Calculated properties

La$_2$ScSe$_9$Y$_3$ (#156) | PBEsol | electron band mass 0.66 m_e
ordered NaAuSe$_{0.5}$S$_{2.5}$ (#5) | TPSS (remark: doubtful) | electron band mass 0.62 m_e